formula & symmetry & system & method & remark & result \\
\hline
Ag5CuSn2 & Pmm2 & -1.5% equibiaxial strain in (001) & DFT-PBEsol & doubtful & E_strain 3.445 meV/atom \\
Ti6Co3Al7 & Pmm2 & [100]–[010] shear strain: +1.2% & PET-OMat-S (machine-learned potential) & - & E_strain 0.667 meV/atom; τ_shear 1.216 GPa \\
In2Ga3AlSb6 & P3m1 & [1-100]–[11-20] shear strain: +3% & DFT-PBE & - & E_strain 2.105 meV/atom; τ_shear 0.748 GPa \\
Hf4ZrC2N3 & Imm2 & -3% equibiaxial strain in (001) & PET-OMat-S (machine-learned potential) & - & E_strain 36.81 meV/atom; average in-plane stress (σ_xx + σ_yy)/2 (tensile > 0) -17.13 GPa \\
CaCd2As2 & P-3m1 & -0.5% biaxial strain in the (0001) plane & SevenNet-0 (machine-learned potential) & - & E_strain 0.336 meV/atom; average in-plane stress (σ_xx + σ_yy)/2 (tensile > 0) -0.423 GPa \\
LaYAl2O6 & Imm2 & -1.5% uniaxial strain along [001] & SevenNet-0 (machine-learned potential) & - & E_strain 2.172 meV/atom; uniaxial stress σ (positive in tension) -4.271 GPa \\
MgNi2-type TiCo2 & - & uniaxially strained by +2% along [0001], zero transverse strain & SevenNet-l3i5 (machine-learned potential) & - & E_strain 4.029 meV/atom; uniaxial stress σ (positive in tension) 5.177 GPa \\
InAlO3 & Cm & -0.8% equibiaxial strain in (010) & PET-OMAD-S (machine-learned potential) & - & E_strain 1.488 meV/atom; average in-plane stress (σ_xx + σ_yy)/2 (tensile > 0) -2.712 GPa \\
PbSiGe6 & Amm2 & +0.8% uniaxial strain along [010] & DFT-PBE & - & E_strain 0.390 meV/atom; uniaxial stress σ (positive in tension) 0.661 GPa \\
Ta2Nb2CN3 & Cm & under uniaxial strain of -1.5% in the [100] direction & PET-MAD-S 1.6 (machine-learned potential) & - & E_strain 1.799 meV/atom; uniaxial stress σ (positive in tension) -3.624 GPa \\
cristobalite-like boron phosphate & - & uniaxially strained by -1.5% along [110], zero transverse strain & DFT-r2SCAN & - & E_strain 0.908 meV/atom; uniaxial stress σ (positive in tension) -1.855 GPa \\
hexagonal GdH3O3 & - & +1% equibiaxial strain in (0001) & MACE-MPA-0 (machine-learned potential) & - & E_strain 0.463 meV/atom; average in-plane stress (σ_xx + σ_yy)/2 (tensile > 0) 0.841 GPa \\
Ga5AlAs6 & C222 & +2% (001) biaxial strain, out-of-plane dimension fixed & MACE-MPA-0 (machine-learned potential) & - & E_strain 8.028 meV/atom; average in-plane stress (σ_xx + σ_yy)/2 (tensile > 0) 2.558 GPa \\
In4Ga3P6As & Cm & [010]–[100] shear strain: +3.38% & DFT-r2SCAN & - & E_strain 4.355 meV/atom; τ_shear 1.745 GPa \\
ordered GaP0.6As0.4 & R3m & under uniaxial strain of -1.5% in the [1-100] direction & GFN1-xTB (tight binding) & - & E_strain 1.514 meV/atom; uniaxial stress σ (positive in tension) -1.409 GPa \\
SnPI & Cm & [010]–[001] shear strain: +3.38% & PET-MAD-S 1.6+D3(BJ) (machine-learned potential) & - & E_strain 2.044 meV/atom; τ_shear 0.651 GPa \\